Calculated properties

* ScCuI3Br (Cm): PBE+D3(BJ) average volume per atom 30.8 Å³/atom
* SnWO5 (Pm), at 20 GPa: PBE average volume per atom 12.0 Å³/atom